compound & symmetry & system & theory & result \\
\hline
O4 Si1 Ti1 & Cmmm, No. 65 & - & rigid-ion Morse (force field) & lowest optical phonon at the zone centre (negative if imaginary) 38.40 cm⁻¹ \\
Co9 Mo1 Ta2 & R3m, No. 160 & under biaxial strain of -0.8% in the (0001) plane & DFT (LDA) & computed band gap 0.00 eV \\